DFT results

formula	symmetry	case	functional	μ(Mo) [μB]	relaxation volume [Å3]	nearest Mo–C separation [Å]
V$_{2}$AlC (vanadium aluminum carbide)	P6$_{3}$/mmc	Mo$_\text{V}$ defect	DFT-r2SCAN	0	3.2	2.08